calcium fluoride (Pnma) was studied in GLLB-SC, where its effective mass of electrons equals 0.59 m₀.
Within hybrid DFT (HSE06), wolframite-type magnesium tungsten oxide (P2/c) is found to have an effective mass of electrons of 2.21 m₀.
Within DFT (LDA), GaSF (P3m1) (under 2 GPa) is found to have an effective mass of electrons of 0.26 m₀.
Within DFT-PBEsol, MgSbSe2I (C2/m) is found to have an effective mass of electrons of 0.26 m₀.